Simulation summary

diamond cubic Si in Fd-3m, Y on Si's site, charge 0, spin 1/2, about C1 symmetry, nucleus: Si with 4 Si at 2.35 to 2.36 Å, 5.33 Å from the atom with the most spin
functional: DD-PBE0 on HSE06 geometries
remark: sensitive to the k-mesh; the isotropic part lacks core polarization
isotropic ²⁹Si hyperfine coupling a: -25.1 MHz
axial ²⁹Si hyperfine coupling b (A∥ = a + 2b): -2.89 MHz